the reaction W(CO)6(g) + 3 H2O2(g) → W(s) + 6 CO2(g) + 3 H2(g)
functional: optB88-vdW//rev-vdW-DF2
remark: this method missed its lab check, putting depositions too far uphill
electronic contribution to the reaction energy: -9.78 eV
reaction Gibbs energy at 200 °C with all gaseous species at partial pressures of 1 bar: -12.86 eV
reaction Gibbs energy at 300 °C with all gaseous species at partial pressures of 1 bar: -13.38 eV
reaction Gibbs energy at 400 °C with all gaseous species at partial pressures of 1 bar: -13.91 eV